Crystal, Space group, System, Functional, Remark, Isotropic ¹⁹F hyperfine coupling a [MHz], Axial ¹⁹F hyperfine coupling b (A∥ = a + 2b) [MHz]
hexagonal germania, -, "F incorporated on the O sublattice neighboring Y incorporated on the Ge sublattice, charge -1, spin 1/2, about C1 symmetry, nucleus: F with 1 Y at 2.16 Å and 1 Ge at 2.17 Å, part of the defect, 2.17 Å from the atom with the most spin", r²SCAN on HSE06 geometries, this charge is never the stable one; in a test radical the isotropic part was over 25% off the all-electron value, 608, 213
InGaZnO4, P2/m, "W on In's site next to interstitial F, Ga and Zn ordered in rows, charge +1, spin 1/2, on the In site with 6 O at a mean 2.19 Å, about Cs symmetry, nucleus: F with 2 In at 2.19 Å, 3 O at 2.21 to 2.46 Å and 1 Ga at 2.33 Å, part of the defect, 3.52 Å from the atom with the most spin", DD-PBE0 on HSE06 geometries, "sensitive to the k-mesh; rough, as it's sensitive to the k-mesh", -5.02, -2.51
wurtzite gallium nitride, P6_3mc, "Mn incorporated on the Ga sublattice neighboring an interstitial F atom, charge +2, spin 1/2, about Cs symmetry, nucleus: F with 2 Ga at 1.91 Å and 1 N at 2.04 Å, part of the defect, 3.1 Å from the atom with the most spin", hybrid DFT (HSE06), may be spin-contaminated; in a test radical the isotropic part was over 25% off the all-electron value, -293, -106